Calculated properties

Q: What does rev-vdW-DF2 give for Bi substituting for Ge (next to 5 Ge, 2 Mo and 3 W) in WMo4Ge10 (Fmmm) (1 in 30) (remark: doubtful: it includes the strain energy of another functional's geometry)?
A: The substitutional energy is 2.3 eV.

Task: estimate the HISS result for the Ag_Pt defect (next to 4 Mg and 8 Pt) in MgPt3 (Cmmm) (4.17% Ag doping).
Answer: N(E) within ~0.4 eV of EF 0.451 states/eV per atom

Task: estimate the LDA result for the neutral H_i defect in Al3BN2P2 (P3m1) (32 atoms per supercell, pure elements as reference) (remark: doubtful: it includes the strain energy of another functional's geometry).
Answer: E_f 0.3 eV

Task: estimate the GGA-PBEsol result for MgSeO4 (I-4).
Answer: ΔHf -1.4 eV per atom
In experiments on MgSeO4 (phase not stated), the formation enthalpy is -968.51 kJ/mol (298 K).

Q: What does TASK give for BSe (R3m)?
A: The hole eff. mass (directional harmonic avg.) is 0.730 mₑ.

Q: What does HSE give for the In_Tl defect in TlHgGaF6 (P312) (25% In doping)?
A: The calculated widest gap in the density of states around EF is 3.265 eV and the calculated ε(lowest unoccupied) − ε(highest occupied) is 3.265 eV.

Task: estimate the MS-PBEl result for Ag4CuIn (Amm2).
Answer: N(E) within ~0.2 eV of EF 0.291 states/eV per atom

Task: estimate the MACE-MPA-0 (machine-learned potential) result for Fe2S3N (Pm).
Answer: ΔHf -0.1 eV per atom

Q: What does HSE give for Ag4Hg2SiGeSe4Te4 (C2)?
A: The mean interatomic distance between germanium and its 4 nearest neighbouring atoms is 2.489 Å and the mean interatomic distance between silicon and its 4 nearest neighbouring atoms is 2.410 Å.

Q: What does GGA-PBEsol give for the Sb_Te defect (5-fold site) in a sheet of SnGeTe2 (1 in every 18 substituted) (remark: doubtful)?
A: The workfunction is 4.1 eV.

Task: estimate the r²SCAN result for a neutral La vacancy (site 1 of 3) in La3Ti4O12 (Amm2) (38-atom cell).
Answer: N(E) within ~0.4 eV of EF 0.392 states/eV per atom

Q: What does HSE12s+SOC give for the LaTlSeTe(11-20) surface (R3m) (4.5 Å thick layer)?
A: The CBM depth below vacuum is 2.7 eV.